Computed values

CoNiGe (P6̄2m), (101̄0) slab, t_film = 11.4 Å by DFT-PBEsol (remark: doubtful) → electron work function 4.97 eV
PdAuBi₆ (R3̄), (112̄0) slab, t_film = 3.5 Å by DFT-PBEsol → electron work function 4.44 eV
Ag₃In (I4/mmm), (1 0 0) slab, t_film = 6.2 Å by v2-sregTM → electron work function 4.18 eV
MgAuZn2 (I4/mmm), (100) surface, 10.1 Å film by DFT-r2SCAN → electron work function 4.22 eV
LaIn₃Bi₂ (C2/c), (0 0 1) slab, t_film = 18.4 Å by WC → electron work function 3.82 eV
SrZn2 (P6/mmm), (10-11) surface, 14.2 Å film by DFT-r2SCAN → electron work function 2.58 eV
AuAl₂, film, in (311) orientation,, ca. 13 Å thick, outermost aluminum exchanged for gallium by DFT-HSE06 → electron work function 4.68 eV
EuPd3, (111) film, about 7 Å thick, with Y for the outermost Eu by DFT-HSE06 → electron work function 4.04 eV
La₂Ni₂Au (Cmmm), (1 1 0) slab, t_film = 11.3 Å by DFT (LDA) → electron work function 2.95 eV
Y₂HfN₃ (I4/mmm), (1 1 0) slab, t_film = 9.5 Å by r2SCAN+SOC (remark: doubtful) → electron work function 1.61 eV
YScInAl (F-43m), (110) surface, 7.5 Å film by v2-sregTM → electron work function 3.88 eV
DyCd2 (P6/mmm), (11-20) surface, 9.9 Å film by DFT-PBEsol → electron work function 3.88 eV